Calculated properties

1. Li2LaInSe4 (I-42m, tetragonal): r2SCAN net magnetization 0.00 μB per atom
2. Ti3O(10-12) slab (P63/mmc, hexagonal): r2SCAN surface formation energy 2.15 J/m2
3. Pr3Ni3Sb4 (I-43d), (110) surface: r2SCAN (remark: on (110), next to Ni and Pr) r2SCAN dissociative adsorption energy of CH4 (adjacent fragments) 0.31 eV
4. Ba3Ni2O6 (I4/mmm, tetragonal): r2SCAN ΔH_f -2.05 eV per atom
5. SrPr2Lu2O7 (P21): r2SCAN (remark: 4f moments left out) net magnetization 0.00 μB per atom
6. PrCuO2 (P63/mmc, hexagonal): HSE06 (remark: 4f levels left out) calculated band gap E_g 3.72 eV
7. Fe2Si2O7 (C2/m, monoclinic): r²SCAN+U ΔH_f -2.43 eV per atom
8. Sr18Zn35Si3P34 (P3m1, trigonal): LAK ΔE vs. competing phases 31 meV/atom
9. Pt2GaSi3(01-18) slab (R3m, rhombohedral): r2SCAN surface formation energy 1.18 J/m2
10. SrBi6O4(PO4)4 (P-1, triclinic): r2SCAN elastic shear modulus 39 GPa, elastic modulus (E) 99 GPa
11. K2ZrGe2O7 (C2/c): r²SCAN+rVV10 calculated band gap E_g 4.80 eV
12. cubic CaSiO3 perovskite (Pm-3m): HSE06 calculated band gap E_g 5.85 eV
13. MnCo5Al6 (Cmmm): r2SCAN ΔH_f -0.47 eV per atom
14. ZrTaCN(001) slab (P4/mmm, tetragonal), slab: large: learned potential, on a structure that it relaxed and DFT didn't H adsorption energy from a machine-learned potential (geometry optimized with that potential, not DFT) -0.10 eV, S adsorption energy from a machine-learned potential (geometry optimized with that potential, not DFT) -1.35 eV, MLIP-predicted adsorption energy difference (H minus S) at the MLIP-optimized geometry without DFT reoptimization 1.25 eV
15. Cu3AuI4 (P-43m, cubic): r²SCAN+rVV10 cell volume per atom 28.2 Å³/atom
16. SiB3O6 (Pa-3): r2SCAN B_0 4 GPa
17. Ti2ON (I41/amd): r2SCAN cell volume per atom 9.6 Å³/atom
18. In4Sb3Se (I-42m, tetragonal): r²SCAN+rVV10 elastic shear modulus 10 GPa, elastic modulus (E) 28 GPa
19. BaNbCN (Cmce, orthorhombic): r2SCAN specific surface energy of the easiest face in its most favourable termination 0.34 J/m2, Φ (lowest-energy face, lowest-energy termination) 2.44 eV
20. CeTh6ZrO16 (R-3m, rhombohedral): r2SCAN theoretical density 9.26 g/cm^3, ΔE vs. competing phases 35 meV/atom, energy of cohesion 7.83 eV per atom
21. Pd3PtSb4 (C2/m): OFR2 net magnetization 0.00 μB per atom
22. iridium(IV) selenide(0001) slab (P-3m1, trigonal): r2SCAN WF 5.61 eV
23. NdGeTaO6 (P312, trigonal): r2SCAN theoretical density 7.06 g/cm^3
24. Y2AlCrO6 (P21/c, monoclinic): r²SCAN+U ΔH_f -3.47 eV per atom